## Pt at the Σ3 (111)[1-10] symmetric tilt grain boundary of bcc Mo, 0.69 nm² per solute atom
r2SCAN results
remark: not checked against measurements
free-surface segregation energy, ΔE<sub>seg</sub>^FS, relative to substitutional solute in bulk Mo, with the solute where cleavage leaves it (negative = segregation favored): -1.35 eV